PBEsol gives a 2-atom Pt cluster on bare rutile TiO2(110) (lowest form found, unreacted with the surface) (remark: the same calculation in r2SCAN+rVV10 missed its lab check; the program warned about an electronic state; depends on the slab's thickness) a binding energy per atom relative to free atoms (positive = bound) of 3.55 eV.

r2SCAN+rVV10 predicts that a 2-atom Bi cluster on monolayer 1T-SnS2 (lowest form found, unreacted with the surface) (remark: this method missed its lab check) has a binding energy per atom relative to free atoms (positive = bound) of 1.31 eV.

r2SCAN+rVV10 gives a 3-atom Bi cluster on H-terminated Ru(0001), H in fcc sites at full monolayer coverage (most favorable adsorption geometry found, cluster unreacted with the surface) (remark: this method missed its lab check) a binding energy per atom relative to free atoms (positive = bound) of 2.87 eV.

PBEsol gives a 3-atom Pt cluster on bare InP(110) (lowest form found, including any reaction with the surface) (remark: the same calculation in r2SCAN+rVV10 missed its lab check; may include a change of the surface itself; an atom lies within the surface; it reacts with the surface, and a lower structure may well be missing; the program warned about an electronic state) a binding energy per atom relative to free atoms (positive = bound) of 6.68 eV.

HSE06+D3(BJ)//r2SCAN+rVV10 gives Pd6 supported on trimethylsilylated α-cristobalite SiO₂(101) with OSiMe3 and OH surface densities of 2.4 and 2.4 nm⁻², respectively (most favorable adsorption geometry found, cluster unreacted with the surface) (remark: the same calculation in r2SCAN+rVV10 missed its lab check; may include a change of the surface itself; an atom lies within the surface) a binding energy per atom relative to free atoms (positive = bound) of 1.98 eV.

PBEsol predicts that a 3-atom tin nucleus on the clean RuAl(110) surface (most favorable adsorption geometry found, cluster unreacted with the surface) (remark: the same calculation in r2SCAN+rVV10 missed its lab check; the program warned about an electronic state) has a binding energy per atom relative to free atoms (positive = bound) of 4.68 eV.

PBEsol predicts that a 6-atom tin nucleus on the clean ZrN(100) surface (most favorable adsorption geometry found, cluster unreacted with the surface) (remark: the same calculation in r2SCAN+rVV10 missed its lab check; the program warned about an electronic state; the flat form isn't level) has a binding energy per atom relative to free atoms (positive = bound) of 3.60 eV.

rev-vdW-DF2 gives a 6-atom Bi cluster on a free monolayer of MoS2, with one top S in 16 missing (lowest form found, unreacted with the surface) (remark: the same calculation in r2SCAN+rVV10 missed its lab check) a binding energy per atom relative to free atoms (positive = bound) of 2.62 eV.

PBEsol predicts that a cluster of 6 Nb atoms on the clean (100) surface of distorted cubic TaN (most favorable adsorption geometry found, cluster unreacted with the surface) (remark: the same calculation in r2SCAN+rVV10 missed its lab check; rests on an intact structure that is metastable against reacting with the surface; the program warned about an electronic state; a soft, vacancy-free slab, unlike the real crystal) has a binding energy per atom relative to free atoms (positive = bound) of 6.73 eV.